DFT results

We ran PET-OMAD-S (machine-learned potential) on beta-Ge3N4 (P63/m) (-1.5% biaxial strain in the (0001) plane, other dimensions held) and found that its E$_{strained}$ − E$_{unstrained}$ is 7.906 meV per atom and its average in-plane normal stress (+ tensile, − compressive) is -7.008 GPa.